Calculations on hcp scandium with r²SCAN+rVV10 yield a (V − V_rev-vdW-DF2)/V_rev-vdW-DF2 for the relaxed structures of 3.1 %. Calculations on fcc platinum with r²SCAN+rVV10 yield a (V − V_rev-vdW-DF2)/V_rev-vdW-DF2 for the relaxed structures of -2.2 %. Calculations on alpha-titanium with RPBE yield a (V − V_rev-vdW-DF2)/V_rev-vdW-DF2 for the relaxed structures of 5.3 %. With optB88-vdW, we obtain for B20 cobalt monosilicide (space group P2_13) a (V − V_rev-vdW-DF2)/V_rev-vdW-DF2 for the relaxed structures of 1.4 %.